{"compound": "P63mc ZnO(0001)B on top of P63/mmc MoS2(0001), fit 2", "method": "r²SCAN+rVV10 with HSE06 band edges", "valence-band edge of ZnO above that of MoS2 [eV]": 0.138, "conduction-band edge of ZnO above that of MoS2 [eV]": 1.21}
{"compound": "P63mc BeO(0001)B on top of Pnma LaGaO3(110), fit 2", "method": "r²SCAN+rVV10 with HSE06 band edges", "valence-band edge of BeO above that of LaGaO3 [eV]": 0.760, "conduction-band edge of BeO above that of LaGaO3 [eV]": 4.85}
{"compound": "Fm-3m KBr(100) on top of Pmn21 Cu2CdGeS4(110)", "method": "r²SCAN+rVV10 with HSE06 band edges", "valence-band edge of KBr above that of Cu2CdGeS4 [eV]": -1.77, "conduction-band edge of KBr above that of Cu2CdGeS4 [eV]": 2.05}
{"compound": "P4/nmm LaOCl(001) on top of Fd-3m Si(110), fit 2", "method": "r²SCAN+rVV10 with HSE06 band edges", "valence-band edge of LaOCl above that of Si [eV]": -3.63, "conduction-band edge of LaOCl above that of Si [eV]": 0.855}
{"compound": "P-3m1 ZrS2(0001) on top of Fm-3m HfO2(111)", "method": "r²SCAN+rVV10 with HSE06 band edges", "valence-band edge of ZrS2 above that of HfO2 [eV]": 0.589, "conduction-band edge of ZrS2 above that of HfO2 [eV]": -3.17}
{"compound": "P41212 SiO2(100) on P3121 GeO2(10-11)", "method": "r²SCAN+rVV10 with HSE06 band edges", "valence-band edge of SiO2 above that of GeO2 [eV]": 0.358, "conduction-band edge of SiO2 above that of GeO2 [eV]": 2.48}
{"compound": "F-43m CuI(100) on top of Pnnm RuP2(101)", "method": "r²SCAN+rVV10 with HSE06 band edges", "valence-band edge of CuI above that of RuP2 [eV]": -0.254, "conduction-band edge of CuI above that of RuP2 [eV]": 1.26}
{"compound": "Fm-3m SrCl2(111) on top of P63/mmc Al5C3N(0001)", "method": "r²SCAN+rVV10 with HSE06 band edges", "valence-band edge of SrCl2 above that of Al5C3N [eV]": -3.43, "conduction-band edge of SrCl2 above that of Al5C3N [eV]": 0.919}
{"compound": "F-43m AlSb(111)B on top of P63mc MgTe(10-10)", "method": "r²SCAN+rVV10 with HSE06 band edges", "valence-band edge of AlSb above that of MgTe [eV]": 1.44, "conduction-band edge of AlSb above that of MgTe [eV]": -0.114}
{"compound": "Pnnm CaBr2(010) on top of I41/a SrAu2O4(112)", "method": "r²SCAN+rVV10 with HSE06 band edges", "valence-band edge of CaBr2 above that of SrAu2O4 [eV]": -0.383, "conduction-band edge of CaBr2 above that of SrAu2O4 [eV]": 2.37}
{"compound": "P63/mmc MoSe2(0001) on top of R-3m Ba3As2O8(0001)", "method": "r²SCAN+rVV10 with HSE06 band edges", "valence-band edge of MoSe2 above that of Ba3As2O8 [eV]": 0.701, "conduction-band edge of MoSe2 above that of Ba3As2O8 [eV]": -4.17}
{"compound": "P63/mmc CuScO2(10-10) on top of P63mc InN(11-20)", "method": "r²SCAN+rVV10 with HSE06 band edges", "valence-band edge of CuScO2 above that of InN [eV]": -0.0461, "conduction-band edge of CuScO2 above that of InN [eV]": 2.92}
{"compound": "Fd-3m ZnRh2O4(111) on top of P-3m1 Ba3MgNb2O9(0001)", "method": "r²SCAN+rVV10 with HSE06 band edges", "valence-band edge of ZnRh2O4 above that of Ba3MgNb2O9 [eV]": 1.51, "conduction-band edge of ZnRh2O4 above that of Ba3MgNb2O9 [eV]": 0.183}
{"compound": "Fm-3m Li2S(110) on top of C2 BaTi2O5(10-1)", "method": "r²SCAN+rVV10 with HSE06 band edges", "valence-band edge of Li2S above that of BaTi2O5 [eV]": 1.39, "conduction-band edge of Li2S above that of BaTi2O5 [eV]": 2.14}
{"compound": "I-42d CuAlS2(103) on I-42d CuInS2(103)", "method": "r²SCAN+rVV10 with HSE06 band edges", "valence-band edge of CuAlS2 above that of CuInS2 [eV]": -0.329, "conduction-band edge of CuAlS2 above that of CuInS2 [eV]": 1.62}
{"compound": "F-43m ZnS(110) on top of C2/c SnNb2O6(100)", "method": "r²SCAN+rVV10 with HSE06 band edges", "valence-band edge of ZnS above that of SnNb2O6 [eV]": 0.237, "conduction-band edge of ZnS above that of SnNb2O6 [eV]": 1.16}